Computed values

We ran r2SCAN+rVV10 with HSE06 band edges on Fm-3m Ac(110) on Pm-3m SrZrO3(100), fit 4 (remark: this method failed a lab check: a barrier's change between two metals on one substrate) and found that its electron barrier is 0.427 eV and its hole barrier is 4.42 eV.
When cubic Au(111) deposited on tetragonal CaWO4(112) is calculated with r2SCAN+rVV10 with HSE06 band edges (remark: this method failed a lab check: a barrier's change between two metals on one substrate), the electron barrier is 2.05 eV and the hole barrier is 3.53 eV.
When LaInO3(100) covered by Pt(001) is calculated with r2SCAN+rVV10 with HSE06 band edges, the electron barrier is 2.02 eV.
We ran r2SCAN+rVV10 with HSE06 band edges on cubic LaSb(100) deposited on cubic SrTiO3(110) (remark: this method failed a lab check: a barrier's change between two metals on one substrate) and found that its electron barrier is 0.146 eV and its hole barrier is 3.19 eV.
We ran r2SCAN+rVV10 with HSE06 band edges on P-6m2 WC(10-11) on Pnma GeSe(100) (remark: this method failed a lab check: a barrier's change between two metals on one substrate) and found that its electron barrier is 0.193 eV and its hole barrier is 1.14 eV.
We ran r2SCAN+rVV10 with HSE06 band edges on Fm-3m TiN(100) on P-3m1 Ba3MgNb2O9(01-11) (remark: this method failed a lab check: a barrier's change between two metals on one substrate) and found that its electron barrier is 0.601 eV and its hole barrier is 3.66 eV.
We ran r2SCAN+rVV10 with HSE06 band edges on P63/mmc Re(0001) on R-3m KNdTe2(0001) (remark: this method failed a lab check: a barrier's change between two metals on one substrate; 4f levels left out) and found that its electron barrier is 1.77 eV and its hole barrier is -0.185 eV.
We ran r2SCAN+rVV10 with HSE06 band edges on tetragonal MnIr(112) deposited on rhombohedral MnTiO3(10-14) (remark: this method failed a lab check: a barrier's change between two metals on one substrate) and found that its electron barrier is 1.29 eV and its hole barrier is 2.06 eV.
We ran r2SCAN+rVV10 with HSE06 band edges on Fm-3m Pt(110) on Pm-3m Rb3AuO(110) (remark: this method failed a lab check: a barrier's change between two metals on one substrate) and found that its electron barrier is 0.293 eV and its hole barrier is 0.679 eV.
When hexagonal Ta2AlC(0001) deposited on cubic BaO(100) is calculated with r2SCAN+rVV10 with HSE06 band edges (remark: this method failed a lab check: a barrier's change between two metals on one substrate), the electron barrier is -0.0581 eV and the hole barrier is 3.28 eV.
We ran r2SCAN with HSE06 band edges on In on AlP(001) (remark: this method failed a lab check: a barrier's change between two contacts on one III–V crystal; this method failed a lab check: a barrier's change between two nitrides or other such compounds on Si or Ge) and found that its electron barrier is 0.990 eV and its hole barrier is 1.27 eV.
We ran r2SCAN with HSE06 band edges on the HfSi/SiGe(001) interface and found that its electron barrier is 0.617 eV and its hole barrier is 0.417 eV.
When baddeleyite-type HfO2(111) covered by Ru(0001) is calculated with r2SCAN+rVV10 with HSE06 band edges, the electron barrier is 2.09 eV.
When I4/mcm Fe2B(001) on P21 HfZrO4(001) [ferroelectric hafnia (100)] is calculated with r2SCAN+rVV10 with HSE06 band edges (remark: this method failed a lab check: a barrier's change between two metals on one substrate), the electron barrier is 1.97 eV and the hole barrier is 3.75 eV.
When Ta2O5(100) covered by Ta(110) is calculated with r2SCAN+rVV10 with HSE06 band edges, the electron barrier is 1.09 eV. In the lab, Ta on Ta2O5 shows a Schottky barrier for electrons of 1.1 eV (plasma-anodized film).
We ran r2SCAN+rVV10 with HSE06 band edges on tetragonal MnPt(101) deposited on hexagonal MoS2(0001) (remark: this method failed a lab check: a barrier's change between two metals on one substrate) and found that its electron barrier is 0.626 eV and its hole barrier is 0.820 eV.
When cubic CuAu3(100) deposited on monoclinic HfSe3(001) is calculated with r2SCAN+rVV10 with HSE06 band edges (remark: this method failed a lab check: a barrier's change between two metals on one substrate), the electron barrier is 0.116 eV and the hole barrier is 0.710 eV.
When tetragonal V8N(110) deposited on orthorhombic PbZrO3(001) is calculated with r2SCAN+rVV10 with HSE06 band edges (remark: this method failed a lab check: a barrier's change between two metals on one substrate), the electron barrier is 0.423 eV and the hole barrier is 3.11 eV.
We ran r2SCAN+rVV10 with HSE06 band edges on tetragonal Mo5Si3(110) deposited on orthorhombic BaMgF4(010) (remark: this method failed a lab check: a barrier's change between two metals on one substrate) and found that its electron barrier is 2.81 eV and its hole barrier is 6.65 eV.
We ran r2SCAN+rVV10 with HSE06 band edges on Fm-3m HoAs(100) on I4mm BaSrTi2O6(110) [perovskite (100)] (remark: this method failed a lab check: a barrier's change between two metals on one substrate; 4f levels left out) and found that its electron barrier is 0.174 eV and its hole barrier is 3.13 eV.
We ran r2SCAN+rVV10 with HSE06 band edges on cubic Ag(100) deposited on hexagonal CuAlO2(10-10) (remark: this method failed a lab check: a barrier's change between two metals on one substrate) and found that its electron barrier is 1.20 eV and its hole barrier is 2.31 eV.
When cubic ScNi2(111) deposited on orthorhombic LaOS(111) is calculated with r2SCAN+rVV10 with HSE06 band edges (remark: this method failed a lab check: a barrier's change between two metals on one substrate), the electron barrier is 0.726 eV and the hole barrier is 1.79 eV.
We ran r2SCAN+rVV10 with HSE06 band edges on α-In2Se3 monolayer (octahedral In down) in contact with Ni(111) (remark: the sheet didn't stay whole; this method failed a lab check: a barrier's change between two contacts, against spectra) and found that its electron barrier is -0.292 eV and its hole barrier is 1.83 eV.
We ran r2SCAN+rVV10 with HSE06 band edges on cubic ErAs(100) deposited on tetragonal Ba3TiS5(001) (remark: this method failed a lab check: a barrier's change between two metals on one substrate; 4f levels left out) and found that its electron barrier is 1.19 eV and its hole barrier is 1.01 eV.